Calculated properties

Task: estimate the HSE06 result for the point defect Hg_Sn in rutile tin dioxide (charge -1, spin 1/2, about C2h symmetry, nucleus: Sn with 6 O at 2.03 to 2.08 Å, 3.72 Å from the atom with the most spin, mean of 2 alike) (remark: rough, as it's sensitive to the k-mesh; the isotropic part lacks core polarization).
Answer: Fermi contact term of the ¹¹⁹Sn hyperfine interaction 49.7 MHz and anisotropic ¹¹⁹Sn hyperfine coupling constant b (A∥ = a + 2b) -3.14 MHz